DFT results

| crystal | case | method | remark | result |
|---|---|---|---|---|
| reaction Ir(cod)* + O* → Ir(cyclo[CCH2CH2CHCHCH2CH2CH])* + OH* on Ir(211) | cod: 1,5-cyclooctadiene | r²SCAN+rVV10//rev-vdW-DF2 | the same calculation in rev-vdW-DF2 missed its lab check | energy barrier measured from the isolated adsorbed reactants 1.23 eV |
| amorphous multicomponent oxide with In, Ga and Zn cations in a mole ratio of 4:2:3 | Ga atom (bonded to 4 O; 3.18 Å from the defect) at an O vacancy holding one H (charge +1; as H on metal; the missing O was bonded to 2 In and 1 Ga; nearest metals Ga at 1.6 Å, In at 2.1 Å, In at 2.9 Å, In at 3.1 Å and Ga at 3.2 Å) | LAK on r²SCAN geometries | such values missed their lab check; a learned potential made the glass | gallium-71 quadrupolar coupling C_Q 14.8 MHz |
| hydroxylated hexagonal La₂O₃(0001) (10.0 OH/nm²) | C atom (in C9H17N2Zr; bonded to 3 H and N; one of 4 alike) of the adsorbed product of the step O-H* + ZrCp(NMe2)3 → O-Zr(C5H5)(NMe2)2* + HNMe2, coverage 0.83 per nm² | r²SCAN on r²SCAN+rVV10 geometries | one of several forms of this termination; the surface is metastable, as it has a lower form; the product may have lower forms | ground-state q_Bader(C) 0.39 e; highest minus lowest initial-state C 1s core-level shift (CLS) among like atoms 0.40 eV |
| zinc-blende InP | point defect Ga_P, net spin 2 μB at charge +2 and 3 μB at charge +1 | DD-r²SCAN | one charge is never the lowest (negative U); the same atoms are lower as another defect; the spin is unsure; such values missed their lab check | vertical luminescence energy for conduction-band electron capture, initial defect charge +2 0.88 eV; vertical absorption energy for exciting a valence band electron to the defect at charge +2 0.60 eV |
| otherwise clean Si(001) surface in its 2×1 reconstruction under +3.0% in-plane strain | reaction GeH3* → GeH2* + H* (decomposition of an adsorbed fragment; the group's H moves to a surface Si atom that is two bonds from its site, and its Ge atom bonds to a surface Si atom that is bonded to its site) at the two atoms of one dimer (Si-GeH3 and Si-H), 2.51 nm² cell | r²SCAN+rVV10 | a bare dimer is flat rather than buckled in some state; on this stretched face a flat dimer may be lower; the path was followed in a higher electronic state | ΔE_ZPE of the reaction 0.01 eV |
| amorphous multicomponent oxide with In, Ga and Zn cations in a mole ratio of 2:1:2 | O atom (bonded to 2 In, 1 Ga and 1 Zn; 3.89 Å from the defect) at an O vacancy (charge 0; the missing O was bonded to 2 In and 2 Zn; nearest metals In at 2.0 Å, In at 2.2 Å, Zn at 2.6 Å, Zn at 3.1 Å and In at 3.7 Å) | r2SCAN | not checked against measurements; a learned potential made the glass; it may ionize in a larger cell; with the core hole its sign may differ | initial-state O 1s core-level shift (CLS) from the mean O binding energy in the defect-free film 0.06 eV; O 1s binding energy shift without final-state effects, relative to the same atom in the absence of the defect -0.18 eV |
| the gas-phase reaction Nb(NtBu)(NEt2)3 + NH3 → Nb(NtBu)(NH2)(NEt2)2 + HNEt2 | - | transition-state theory on PBE0-D3(BJ) | not checked against measurements; the barrier from the reactants' complex may be much higher | log10 of the pseudo-first-order rate coefficient (s⁻¹) at 200 °C under 100 Pa of the co-reactant -2.2; log10 of the pseudo-first-order rate coefficient (s⁻¹) at 300 °C under 100 Pa of the co-reactant -1.6; log10 of the pseudo-first-order rate coefficient (s⁻¹) at 400 °C under 100 Pa of the co-reactant -1.0 |
| gas-phase dissociative ionization e⁻ + AlCl(OtBu) → Al(OtBu) + Cl⁺ + 2 e⁻ | - | PBE0-D3(BJ)//ωB97X-D3(BJ) | not checked against measurements | 0 K thermochemical threshold energy 16.06 eV |
| amorphous InGaZnO4 with 6.9 OH per nm² | reaction O-Si(OEt)3* + H2O → O-Si(OH)(OEt)2* + EtOH (co-reactant's ligand exchange; following O-H* + Si(OEt)4 → O-Si(OEt)3* + EtOH; the grafted Si is bonded to one O of the surface), 1.16 nm² cell | transition-state theory on r²SCAN+rVV10 | this method missed its lab check on barriers; one patch of a glass that a learned potential made; the barrier may be largely the molecule's release from another site | log10 of the number of barrier crossings per second per free site from the gas at 1 Torr, 200 °C -2.9; log10 of the number of barrier crossings per second per free site from the gas at 1 Torr, 300 °C -2.3; log10 of the number of barrier crossings per second per free site from the gas at 1 Torr, 400 °C -1.8; log10 k (s⁻¹) for barrier crossing from the adsorbed state, 100 °C -5.4; log10 k (s⁻¹) for barrier crossing from the adsorbed state, 200 °C -1.7; log10 k (s⁻¹) for barrier crossing from the adsorbed state, 300 °C 0.7 |
| an N dangling bond (backed by two Si) near the interface of Si3N4 on the polar faces of Al0.25Ga0.75N | 3.3 Å into the amorphous Si3N4 from interface 1, the metal face, (0001), of Al0.25Ga0.75N against Si3N4, total charge 0, reaction: N-H + H′2 → N-H′ + HH′ | HSE06 + transition-state theory with a kT/h prefactor | one path at one site in one model; not checked against measurements | log10(kf/s⁻¹) with zero-point energy correction at 125 °C -10.0; log10(kf/s⁻¹) with zero-point energy correction at 400 °C -0.4; base-10 logarithm of the reverse rate constant (s⁻¹) including zero-point energy at 125 °C -10.1; base-10 logarithm of the reverse rate constant (s⁻¹) including zero-point energy at 400 °C -0.4 |
| clean Ru(0001) vs. amorphous HfO₂ with 6.7 OH/nm² | initial uptake of tetrakis(dimethylamido)hafnium after the inhibitor butanal (100 Pa; a full layer wherever it stays), precursor at 10 Pa | transition-state theory on optB88-vdW//r²SCAN+rVV10 (no better than guessing on published processes) | r2SCAN+rVV10 missed its lab check on sticking probabilities; first steps on ideal surfaces, not a film's selectivity; one patch of a glass that a learned potential made; this approach missed its lab check on selectivity; uptake on HfO2 is rough; uptake on Ru(0001) may be too high | log10(R_Ru(0001)/R_HfO₂) for uptake at 150 °C -14.3; log10(R_Ru(0001)/R_HfO₂) for uptake at 250 °C -13.6; log10(R_Ru(0001)/R_HfO₂) for uptake at 350 °C -13.1 |
| O DB (two Al backbonds) + H near the a-Al₂O₃/ML-WSe₂ interface | 1.5 Å into the amorphous Al2O3 from interface 1 | r²SCAN+rVV10 | one site in one model; shallow levels aren't counted; a lower structure may be missing | charge state stable throughout the bandgap of single-layer WSe₂ 0.00 e |